DFT results

Task: estimate the transition-state theory on optB88-vdW//r2SCAN+rVV10 result for the reaction [C2H3O2]* + HfCp2Me2 → Me* + [C2H3O2]Hf(C5H5)2Me (HfCp2Me2 = bis(cyclopentadienyl)dimethylhafnium) at a full inhibitor layer of acetic acid (bound by AcOH + NH2* → C2H3O2* + NH3; 4.3 per nm²) on amorphous Si3N4 with 4.3 NH2 and 4.3 NH per nm² (1.16 nm² cell, gas at 10 Pa) (remark: not checked against measurements; from a constrained structure, not a true saddle; its edge-sharing tetrahedra may be unusually reactive; one patch of a glass that a learned potential made; other bonds change too; the slab has a lower form; the true top may be higher; with estimated vibrations).
Answer: log10 of the net rate per site in s⁻¹, ignoring competing reactions (150 °C) -20.9, log10 of the net rate per site in s⁻¹, ignoring competing reactions (250 °C) -17.5 and log10 of the net rate per site in s⁻¹, ignoring competing reactions (350 °C) -15.2

Task: estimate the transition-state theory on optB88-vdW//r2SCAN+rVV10 result for the reaction [CH3O3S]* + Hf(NMe2)4 → NMe2* + [CH3O3S]Hf(NMe2)3* (Hf(NMe2)4 = tetrakis(dimethylamido)hafnium) at a full inhibitor layer of methanesulfonic acid (bound by MeSO3H → CH3SO3* + ½ H2; 5.7 per nm²) on clean ruthenium (0001) surface (1.57 nm² periodic slab, gas held at 10 Pa) (remark: not checked against measurements; a surface atom is drawn up, over an unknown barrier; from a constrained structure, not a true saddle; includes a rearrangement of the surface; the final products' energy is unknown; with estimated vibrations).
Answer: log10 of the net rate per site in s⁻¹, ignoring competing reactions (150 °C) -51.7, log10 of the net rate per site in s⁻¹, ignoring competing reactions (250 °C) -43.1 and log10 of the net rate per site in s⁻¹, ignoring competing reactions (350 °C) -37.3

Q: What does transition-state theory on rev-vdW-DF2//r2SCAN+rVV10 give for the reaction Mo(CO)6 → Mo(CO)5* + CO at a full inhibitor layer of (dimethylamino)dimethyl(octyl)silane (bound by SiMe2(nOct)(NMe2) + H* → SiC10H23* + C2H7N; 2.7 per nm²), less one molecule per cell, on amorphous Al2O3 with 7.2 OH per nm² (1.11 nm² cell, gas at 10 Pa) (remark: not checked against measurements; an unconfirmed saddle; one patch of a glass that a learned potential made; the separated products may be too high; the slab has a lower form; with estimated vibrations)?
A: The log10 of the net rate per site in s⁻¹, ignoring competing reactions (150 °C) is -17.8, the log10 of the net rate per site in s⁻¹, ignoring competing reactions (250 °C) is -14.5 and the log10 of the net rate per site in s⁻¹, ignoring competing reactions (350 °C) is -12.2.

Task: estimate the transition-state theory on rev-vdW-DF2//r2SCAN+rVV10 result for the reaction [C11H19O2]* + Ru(tmm)(CO)3 → [C11H19O2]Ru(tmm)(CO)2* + CO (Ru(tmm)(CO)3 = tricarbonyl(trimethylenemethane)ruthenium) at a full inhibitor layer of 2,2,6,6-tetramethyl-3,5-heptanedione (enol) (bound by Hthd → C11H19O2* + ½ H2; 1.3 per nm²) on clean copper (111) surface (1.48 nm² periodic slab, gas held at 10 Pa) (remark: not checked against measurements; from a constrained structure, not a true saddle; with estimated vibrations).
Answer: log10 of the net rate per site in s⁻¹, ignoring competing reactions (150 °C) -20.9, log10 of the net rate per site in s⁻¹, ignoring competing reactions (250 °C) -17.0 and log10 of the net rate per site in s⁻¹, ignoring competing reactions (350 °C) -14.2

Q: What does transition-state theory on rev-vdW-DF2//r2SCAN+rVV10 give for the reaction C2F3O2* + H* → CF3COOH at a full inhibitor layer of CF3COOH (bound by CF3COOH + OH* → C2O2F3* + H2O; 4.2 per nm²) on a-HfO₂ slab with 6.7 surface OH per nm² (1.19 nm² supercell) (remark: r2SCAN+rVV10 missed its lab check on layers' densities and losses; an upper limit; one patch of a glass that a learned potential made; the loss may only thin the layer)?
A: The log10 of the net rate per site in s⁻¹, ignoring competing reactions (150 °C) is -4.8, the log10 of the net rate per site in s⁻¹, ignoring competing reactions (250 °C) is -1.5, the log10 of the net rate per site in s⁻¹, ignoring competing reactions (350 °C) is 0.8 and the log10 of the net rate per site in s⁻¹, ignoring competing reactions (450 °C) is 2.4.

Q: What does transition-state theory on optB88-vdW//r2SCAN+rVV10 give for the reaction pyridine → C5H5N(H)* (in which the surface's O-H bond parts, with what it took from the surface in brackets) on amorphous MoO₃, OH coverage 4.1 nm⁻² (native MoOx model) (1.46 nm² periodic slab, gas held at 10 Pa) (remark: r2SCAN+rVV10 missed its lab check on sticking probabilities; no saddle was found; one patch of a glass that a learned potential made; other bonds change too; the product can fall back, so it assumes a further step that takes 1 s)?
A: The log10 of the net rate per site in s⁻¹, ignoring competing reactions (150 °C) is 4.5, the log10 of the net rate per site in s⁻¹, ignoring competing reactions (250 °C) is 3.9, the log10 of the net rate per site in s⁻¹, ignoring competing reactions (350 °C) is 1.4 and the log10 of the net rate per site in s⁻¹, ignoring competing reactions (450 °C) is -0.5.

Task: estimate the transition-state theory on optB88-vdW//r2SCAN+rVV10 result for the reaction MoO2Br2 → MoO2Br* + Br* (opening one of the surface's Si-Si bonds) on H/Si(100)-(2×1) at one H per dimer atom (1.18 nm² periodic slab, gas held at 10 Pa) (remark: r2SCAN+rVV10 missed its lab check on sticking probabilities; a lower path may exist; the product can fall back, so it assumes a further step that takes 1 s; with estimated vibrations).
Answer: log10 of the net rate per site in s⁻¹, ignoring competing reactions (150 °C) -16.3, log10 of the net rate per site in s⁻¹, ignoring competing reactions (250 °C) -15.1, log10 of the net rate per site in s⁻¹, ignoring competing reactions (350 °C) -14.9 and log10 of the net rate per site in s⁻¹, ignoring competing reactions (450 °C) -14.7

Task: estimate the transition-state theory on r2SCAN+rVV10 result for the reaction GaMe3 → GaMe2* + Me* (GaMe3 = trimethylgallium) at a full inhibitor layer of butanethiol (bound by BuSH → C4H9S* + ½ H2; 5.9 per nm²), less one molecule per cell, on clean molybdenum (110) surface (1.54 nm² periodic slab, gas held at 10 Pa) (remark: not checked against measurements; from a constrained structure, not a true saddle; the product can fall back, so it assumes a further step that takes 1 s; the top may be a constrained point on the way into the layer; with estimated vibrations).
Answer: log10 of the net rate per site in s⁻¹, ignoring competing reactions (150 °C) -5.8, log10 of the net rate per site in s⁻¹, ignoring competing reactions (250 °C) -7.3 and log10 of the net rate per site in s⁻¹, ignoring competing reactions (350 °C) -8.4

Task: estimate the transition-state theory on optB88-vdW//r2SCAN+rVV10 result for the reaction HfCp2Me2 → Hf(C5H5)2Me* + Me* (HfCp2Me2 = bis(cyclopentadienyl)dimethylhafnium) on clean tungsten (110) surface (1.13 nm² periodic slab, gas held at 10 Pa) (remark: r2SCAN+rVV10 missed its lab check on sticking probabilities; the adsorbed molecule has a nearly broken bond; the product can fall back, so it assumes a further step that takes 1 s).
Answer: log10 of the net rate per site in s⁻¹, ignoring competing reactions (150 °C) -10.3, log10 of the net rate per site in s⁻¹, ignoring competing reactions (250 °C) -8.1, log10 of the net rate per site in s⁻¹, ignoring competing reactions (350 °C) -6.7 and log10 of the net rate per site in s⁻¹, ignoring competing reactions (450 °C) -5.6

Task: estimate the transition-state theory on rev-vdW-DF2//r2SCAN+rVV10 result for the reaction C4H12NOSi* + H2 → C4H13NOSi + H* at a full inhibitor layer of bis(dimethylamino)dimethylsilane (bound by SiMe2(NMe2)2 + H* → SiC4H12N* + C2H7N; 2.3 per nm²) on hydroxylated m-ZrO₂(1̄11) with 4.5 bridging OH/nm² (1.33 nm² periodic slab, gas held at 10 Pa) (remark: r2SCAN+rVV10 missed its lab check on layers' densities and losses; a higher saddle may lie on the way; other bonds change too; with estimated vibrations).
Answer: log10 of the net rate per site in s⁻¹, ignoring competing reactions (150 °C) -20.6, log10 of the net rate per site in s⁻¹, ignoring competing reactions (250 °C) -14.9, log10 of the net rate per site in s⁻¹, ignoring competing reactions (350 °C) -11.4 and log10 of the net rate per site in s⁻¹, ignoring competing reactions (450 °C) -9.5

Task: estimate the transition-state theory on HSE06-D3(BJ)//r2SCAN+rVV10 result for the reaction O-H* + Ru(tmm)(CO)3 → O-Ru(CO)3(tmm·H)* (Ru(tmm)(CO)3 = tricarbonyl(trimethylenemethane)ruthenium) at a full inhibitor layer of acetic acid (bound by AcOH + OH* → C2H3O2* + H2O; 5.7 per nm²), less one molecule per cell, on wurtzite CoO(0001) with 5.7 bridging OH per nm² (a model of native cobalt oxide) (1.40 nm² periodic slab, gas held at 10 Pa) (remark: not checked against measurements; a higher saddle may lie on the way; an unconfirmed saddle; other bonds change too; with estimated vibrations).
Answer: log10 of the net rate per site in s⁻¹, ignoring competing reactions (150 °C) -15.8, log10 of the net rate per site in s⁻¹, ignoring competing reactions (250 °C) -13.0 and log10 of the net rate per site in s⁻¹, ignoring competing reactions (350 °C) -11.1

Q: What does transition-state theory on HSE06-D3(BJ)//r2SCAN+rVV10 give for the reaction [C4H10O3P]* + Mo(CO)6 → [C4H10O3P]Mo(CO)5* + CO at a full inhibitor layer of butylphosphonic acid (bound by BuPO3H2 + OH* → PC4H10O3* + H2O; 3.4 per nm²) on a-SiO₂ slab with 4.1 surface OH per nm² (1.45 nm² periodic slab, gas held at 10 Pa) (remark: not checked against measurements; an unconfirmed saddle; one patch of a glass that a learned potential made; the separated products may be too high; the slab has a lower form; with estimated vibrations)?
A: The log10 of the net rate per site in s⁻¹, ignoring competing reactions (150 °C) is -8.6, the log10 of the net rate per site in s⁻¹, ignoring competing reactions (250 °C) is -6.9 and the log10 of the net rate per site in s⁻¹, ignoring competing reactions (350 °C) is -5.7.